First-principles data

Formula; Space group; Theory; Remark; Alloy formation enthalpy from the R-3m parent compounds Au2AgZn4 and Cu2AgZn4 [meV/atom]
CuAuAgZn4; P2/m, no. 10; DFT (r2SCAN); doubtful: the cells may differ in a second way, such as a distortion that only some of them made, so their differences needn't come from the stated change; 13.08
Cu3AuAg2Zn8; Pm; DFT (PBEsol); doubtful: the cells may differ in a second way, such as a distortion that only some of them made, so their differences needn't come from the stated change; 13.05